DFT results

According to rev-vdW-DF2, the band of the Si-O stretch of OH bonded to Si (mixed with the bend of OH bonded to Si; motion of the slab's own bonds; 8 modes per cell) at the reacting site before the step O-H* + HfBr4 → O-HfBr3* + HBr on α-cristobalite SiO2(101) with 4.9 single silanols per nm² (1.6 nm² cell) (remark: not checked against measurements) has an IR intensity per cell from the dynamic dipole normal to the surface of 530 km/mol.